First-principles data

crystal	symmetry	functional	highest mode slope [cm-1/GPa]	highest mode Gruneisen parameter	least Gruneisen parameter of modes from 50 cm-1	bulk modulus [GPa]
Ba₃Mo₂O₉	R3̄c	r²SCAN	3.3	0.29	-0.14	76
Ba₃NiRu₂O₉	P6₃/mmc	r²SCAN+U	6.3	1.02	-0.5	122